{"compound": "UTh2Sr3N6", "space_group": "C2/m, No. 12", "method": "hybrid DFT (HSE06)", "calculated band gap [eV]": 0.00}
{"compound": "C4H16I4N2O2Pb", "space_group": "P21/c, No. 14", "method": "r2SCAN+rVV10", "calculated band gap [eV]": 2.28}
{"compound": "KHC3O2", "space_group": "P21/c, No. 14", "method": "hybrid DFT (HSE06)", "calculated band gap [eV]": 2.75}
{"compound": "V13SrO18", "space_group": "P1, No. 1", "method": "hybrid DFT (HSE06)", "calculated band gap [eV]": 1.52}